| Compound | Symmetry | Theory | Bulk modulus B0 [GPa] |
|---|---|---|---|
| Y₂SiGeO₇ | P4₃ | r²SCAN | 151 |